## thermal Mo ALD on Mo(110) with MoO$_2$Cl$_2$ as precursor and AlH$_3$(N(CH$_3$)$_3$) as co-reactant, doses: 10 Pa for 2 s then 100 Pa for 10 s, with 5 s purges
a mean-field microkinetic model on rev-vdW-DF2 (worse than guessing on published processes) results
remark: this model missed its lab check; saturation is unsure, as dense layers rebuild the surface; the cycles deposit an excess of the co-reactant's metal, with solid Al2O3 favoured; the co-reactant alone keeps depositing its own metal
net Mo growth per cycle (100 °C): 0.00 atoms/nm²
net Mo growth per cycle (200 °C): 0.024 atoms/nm²
net Mo growth per cycle (300 °C): 0.0099 atoms/nm²
net Mo growth per cycle (400 °C): 0.00 atoms/nm²

## thermally activated (plasma-free) ALD of MoSi$_2$ on tetragonal MoSi$_2$(112) with Si termination, exposures in the order Mo(PF$_3$)$_6$, SiHCl$_3$, H$_2$, doses: 10 Pa for 2 s then 100 Pa for 10 s then 100 Pa for 10 s, with 5 s purges
a mean-field microkinetic model on RPBE//rev-vdW-DF2 (worse than guessing on published processes) results
remark: this model missed its lab check; no growth of MoSi2; that may be false, as this functional puts deposition too far uphill
net Mo growth per cycle (100 °C): 0.00 atoms/nm²
net Si growth per cycle (100 °C): 0.00 atoms/nm²
net Mo growth per cycle (200 °C): 0.00 atoms/nm²
net Si growth per cycle (200 °C): 0.00 atoms/nm²
net Mo growth per cycle (300 °C): 0.00 atoms/nm²
net Si growth per cycle (300 °C): 0.00 atoms/nm²

## Mo$_3$Si-on-Mo$_3$Si(110) thermal ALD (Si-terminated starting surface, MoCl$_4$ pulse then Si$_3$H$_8$ pulse), doses: 10 Pa for 2 s then 100 Pa for 10 s, with 5 s purges
a mean-field microkinetic model on r²SCAN+rVV10//rev-vdW-DF2 (worse than guessing on published processes) results
remark: this model missed its lab check; some by-products' volatility is assumed; self-limited growth, off the film's composition
net Mo growth per cycle (100 °C): 0.25 atoms/nm²
net Si growth per cycle (100 °C): 0.50 atoms/nm²
net Mo growth per cycle (200 °C): 10 atoms/nm²
net Si growth per cycle (200 °C): 20 atoms/nm²